Computed values

1. GeInTe3 [P-31m, #162]: r2SCAN+rVV10 hydrogenic donor ionization energy ED 18.9 meV, hydrogenic donor radius 22.2 angstrom, static dielectric constant for point-charge screening 17.2
2. CaFe2O4-type BaLa2O4: DFT (r2SCAN) hydrogenic donor ionization energy ED 28.9 meV, hydrogenic donor radius 8.8 angstrom, static dielectric constant for point-charge screening 27.9
3. MgZrN2 [I41/amd]: DFT (r2SCAN) hydrogenic donor ionization energy ED 2.2 meV, hydrogenic donor radius 63.4 angstrom, static dielectric constant for point-charge screening 50.7
4. BaGe7N10 [Pc, #7]: DFT (r2SCAN) hydrogenic donor ionization energy ED 18.7 meV, hydrogenic donor radius 23.1 angstrom, static dielectric constant for point-charge screening 17.0
5. ZnBe3Se4 [P-43m]: r2SCAN+rVV10 hydrogenic donor ionization energy ED 104.6 meV, hydrogenic donor radius 8.4 angstrom, static dielectric constant for point-charge screening 8.1
6. Bi2Na3PSr3 [P-62m, #189]: r2SCAN+rVV10 hydrogenic donor ionization energy ED 8.0 meV, hydrogenic donor radius 59.5 angstrom, static dielectric constant for point-charge screening 15.1
7. AlLi5O8Si2 [P2_1, #4]: DFT (r2SCAN) hydrogenic donor ionization energy ED 284.8 meV, hydrogenic donor radius 4.4 angstrom, static dielectric constant for point-charge screening 6.1
8. MgZn3Te4 [I-42m]: r2SCAN+rVV10 hydrogenic donor ionization energy ED 22.4 meV, hydrogenic donor radius 33.8 angstrom, static dielectric constant for point-charge screening 9.5
9. Li2NaSb [Fm-3m, #225]: r2SCAN+rVV10 hydrogenic donor ionization energy ED 20.6 meV, hydrogenic donor radius 23.4 angstrom, static dielectric constant for point-charge screening 14.7
10. ordered Mg0.8Cd0.2Te [I-4, #82]: r2SCAN+rVV10 hydrogenic donor ionization energy ED 46.7 meV, hydrogenic donor radius 20.0 angstrom, static dielectric constant for point-charge screening 7.7
11. AgGaS3Zn [Cm, #8]: DFT (r2SCAN) hydrogenic donor ionization energy ED 34.2 meV, hydrogenic donor radius 23.3 angstrom, static dielectric constant for point-charge screening 9.0
12. ordered Rb1.5Na0.5WO4 [P-3m1, #164]: DFT (r2SCAN) hydrogenic donor ionization energy ED 224.54 meV, hydrogenic donor radius 4.8 angstrom, static dielectric constant for point-charge screening 8.2